DFT results

Formula  System  Theory  Shortest Sb-Mo distance from the solute [Å]  Bader charge of the Sb solute [e]  Voronoi volume of the Sb solute [Å³]
Sb at the bcc Mo Σ17 (530)[001] symmetric tilt grain boundary  solute at its minimum-energy site, area per solute 0.87 nm²  r2SCAN  2.75  -0.45  18.5